| Formula | Space group | Method | Result |
|---|---|---|---|
| tetragonal Ba2ScPd7P3 | I-4m2, No. 119 | r²SCAN | average Bader charge of Ba 1.28 e; average Bader charge of Sc 1.68 e; average Bader charge of Pd -0.39 e; average Bader charge of P -0.51 e |
| orthorhombic NaSc2F7 | Cmmm, No. 65 | r2SCAN shifted to the HSE06 gap | photon energy hν at the 1 per micron onset of direct absorption 9.11 eV; calculated blueshift of the absorption onset from the bandgap 0.73 eV; photon energy hν at the 10 per micron onset of direct absorption 9.24 eV; optical absorption coefficient for vertical transitions at a wavelength of 589 nm 0.00 per μm; ideal solar cell efficiency η (thickness L = 0.5 μm, direct absorption) 0.0 % |